Q: What does r²SCAN+rVV10 on rescaled r²SCAN geometries give for the V_C–Cl complex in tetragonal Ti2CN (I41/amd) (Cl next to 6 Ti and 5 N and 7 C, one N atom moved from its own site to a site of C) (remark: not checked against measurements; the lowest interstitial has a host atom off its site, which may take a high barrier to reach; in the undisturbed crystal it would dissolve less, bind to vacancies much more strongly and perhaps move faster; the small cell strains the interstitial, raising its energy; the lone vacancy reconstructs, with one N atom moved from its own site to a site of C)?
A: The binding energy E_b between the vacancy and the Cl interstitial (zero-point vibrations omitted, positive if binding is favourable) is 6.23 eV and the zero-point-corrected vacancy binding energy E_bind of interstitial Cl (ZPE from r2SCAN, positive when binding is favorable) is 6.23 eV.

Q: What does DFT (r2SCAN) give for the V_Al–Cl complex in tetragonal TiAlN2 (I41/amd) (Cl next to 6 N and 3 Ti and 1 Al, one Ti atom moved from its own site to a site of Al) (remark: not checked against measurements; the small cell strains the interstitial, raising its energy; the lone vacancy reconstructs, with one Ti atom moved from its own site to a site of Al)?
A: The binding energy E_b between the vacancy and the Cl interstitial (zero-point vibrations omitted, positive if binding is favourable) is 1.60 eV and the E_bind(Cl_i–vacancy) incl. ZPE (attraction positive) is 1.59 eV.

Q: What does DFT (r2SCAN) give for the V_Si–Cl complex in tetragonal MoSi2 (I4/mmm) (Cl next to 5 Mo and 9 Si) (remark: not checked against measurements)?
A: The binding energy E_b between the vacancy and the Cl interstitial (zero-point vibrations omitted, positive if binding is favourable) is 6.92 eV and the E_bind(Cl_i–vacancy) incl. ZPE (attraction positive) is 6.94 eV.

Q: What does DFT (r2SCAN) give for the V_Si–Cl complex in hexagonal TaSi2 (P6222) (Cl next to 5 Ta and 7 Si) (remark: not checked against measurements)?
A: The binding energy E_b between the vacancy and the Cl interstitial (zero-point vibrations omitted, positive if binding is favourable) is 5.76 eV and the E_bind(Cl_i–vacancy) incl. ZPE (attraction positive) is 5.76 eV.

Q: What does RPBE on rescaled r²SCAN geometries give for Cl trapped at a vacancy of Si in Ni2Si (Pnma) (Cl next to 9 Ni) (remark: not checked against measurements; the small cell strains the interstitial, raising its energy)?
A: The binding energy E_b between the vacancy and the Cl interstitial (zero-point vibrations omitted, positive if binding is favourable) is 3.82 eV and the zero-point-corrected vacancy binding energy E_bind of interstitial Cl (ZPE from r2SCAN, positive when binding is favorable) is 3.84 eV.

Q: What does DFT (r2SCAN) give for the V_W–Cl complex in hexagonal WC (P-6m2) (Cl next to 5 W and 5 C, host C displaced off the lattice sites) (remark: not checked against measurements; the small cell strains the interstitial, raising its energy)?
A: The binding energy E_b between the vacancy and the Cl interstitial (zero-point vibrations omitted, positive if binding is favourable) is 6.61 eV and the E_bind(Cl_i–vacancy) incl. ZPE (attraction positive) is 6.62 eV.